DFT results

compound, case, method, remark, result
bare Ru(0001) slab, "surface Ru atom (bonded to 9 Ru, and to N of the adsorbate; 0.1 Å above the adsorbate-free surface's top heavy atom; one of 2 alike) beside intact adsorbed Ti(NMe2)4, coverage 0.99 per nm²", RPBE ΔSCF on r2SCAN+rVV10 geometries, "its lab check passed, but had no case like this", Ru 3d5/2 core-level binding energy relative to E_F (calibrated against one experimental peak) 279.83 eV; Ru 3d5/2 relative binding energy (substrate line set to zero) -0.17 eV
clean RuAl(110) surface, "surface Ru atom (bonded to H, 6 Al and 4 Ru; 0.1 Å above the adsorbate-free surface's top heavy atom; one of 2 alike) beside adsorbed atomic H, coverage 1.00 per nm²", PBEsol ΔSCF on r2SCAN+rVV10 geometries, "its lab check passed, but had no case like this; its calibration, in a metal, may not carry over", Ru 3d5/2 core-level binding energy relative to E_F (calibrated against one experimental peak) 278.64 eV